First-principles data

At the r2SCAN+U level, ZrVO4 [I41/a] shows a ΔE_f of -3.12 eV atom⁻¹.

According to r2SCAN meta-GGA, Ag₃Sb₃O₆(PO₄)₂ [P2₁/c] has a ΔE_f of -1.55 eV atom⁻¹.

At the r2SCAN meta-GGA level, Ba₂Pd₆AuGe [C2/m] shows a ΔE_f of -0.58 eV atom⁻¹.

According to r2SCAN meta-GGA, Y4AlSi3 [Pmm2] has a ΔE_f of -0.81 eV atom⁻¹.

According to r2SCAN meta-GGA, Hf₂ZrNi₄Bi₂Sb₂ [I4̄2m] has a ΔE_f of -0.53 eV atom⁻¹.

According to r2SCAN meta-GGA, G-phase Nb₆Fe₁₆Si₇ has a ΔE_f of -0.31 eV atom⁻¹.

At the r2SCAN meta-GGA level, NiSbP [P21/c] shows a ΔE_f of -0.25 eV atom⁻¹.

According to r2SCAN meta-GGA, Mn₃FeN₃ [P6₃/mmc] has a ΔE_f of -0.41 eV atom⁻¹.

At the r2SCAN meta-GGA level, ScV2Fe9 [R-3m] shows a ΔE_f of -0.02 eV atom⁻¹.

According to r2SCAN meta-GGA, MgMnP [Pnma] has a ΔE_f of -0.58 eV atom⁻¹.

According to r2SCAN meta-GGA, BaMgGa₂Si [Imm2] has a ΔE_f of -0.40 eV atom⁻¹.

At the r2SCAN meta-GGA level, Pd5Zn2In [I4/mmm] shows a ΔE_f of -0.56 eV atom⁻¹.

According to r2SCAN+rVV10, K₂GeSe₃ [P1̄] has a ΔE_f of -1.01 eV atom⁻¹.

At the r2SCAN meta-GGA level, MnCo₅Al₆ [Cmmm] shows a ΔE_f of -0.47 eV atom⁻¹.

At the r2SCAN meta-GGA level, La₂YAl₂ [P4/mbm] shows a ΔE_f of -0.33 eV atom⁻¹.

At the r2SCAN meta-GGA level, Cs3NaHg2H8 [P-3m1] shows a ΔE_f of -0.18 eV atom⁻¹.

At the r2SCAN meta-GGA level, MgAl2O4 [R3m] shows a ΔE_f of -3.25 eV atom⁻¹. Measurements on MgAl2O4 (cubic, Fd-3m) find a formation enthalpy of -2312.9 kJ/mol (298 K).

According to r2SCAN meta-GGA, SrYGa₃ [Cmcm] has a ΔE_f of -0.62 eV atom⁻¹.

According to r2SCAN meta-GGA, MgNiPtZn [I4̄m2] has a ΔE_f of -0.50 eV atom⁻¹.

According to r2SCAN meta-GGA, NaTbS₂ [R3̄m] has a ΔE_f of -2.14 eV atom⁻¹.

According to r2SCAN meta-GGA, Sc₈C₃NS₄ [R3̄m] has a ΔE_f of -1.71 eV atom⁻¹.

According to r2SCAN+U, GdYFe₂O₆ [Pmc2₁] has a ΔE_f of -2.84 eV atom⁻¹.

At the r2SCAN+rVV10 level, C₂₀H₁₂F₄N₂ [P2₁/c] shows a ΔE_f of -0.17 eV atom⁻¹.

At the r2SCAN meta-GGA level, Ba3Au2Al7 [R-3m] shows a ΔE_f of -0.38 eV atom⁻¹.